With HSE06, we obtain for the (010) face of monoclinic Sc2Zr2O7 (C2/m, No. 12) (8.9 Å film) an electron affinity of 2.42 eV.
Calculations on Mg substituting for In in HfAuIn (P-6m2) (1 in 12) with r²SCAN (remark: doubtful: the cells may differ in a second way, such as a distortion that only some of them made, so their differences needn't come from the stated change) yield a substitution energy of 0.12 eV.
Calculations on a slab cut parallel to the (110) plane of Co2AlSi (about 8 Å thick (on the ordered crystal's own axes), with In for the outermost Al) with HSE06 (remark: doubtful) yield a spin polarisation near the Fermi level of 25.32 %.
With PBEsol, we obtain for the (101) face of tetragonal CsCuF3 (P4/mbm, No. 127) (6.7 Å film) (remark: doubtful) an electron affinity of 5.25 eV.
With r²SCAN, we obtain for the (100) face of orthorhombic Sc2Pd2Ga (Immm, No. 71) (4.3 Å film) a work function of 4.09 eV.
Calculations on an atomically thin sheet of monoclinic HBiSe2O6 (Cc, No. 9) (2 layers) with HSE06+D3 yield a cleavage energy of 0.23 J/m².
Calculations on the (110) face of tetragonal InSn (I41/amd, No. 141) (6.9 Å film) with PBEsol yield a work function of 4.07 eV.
Calculations on a neutral Ni vacancy (4-fold site) in tetragonal Y2Ni3IrGe4 (P-4m2, No. 115) (30-atom cell, from the pure elements) with SevenNet-0 (machine-learned potential) yield a formation energy of 1.01 eV.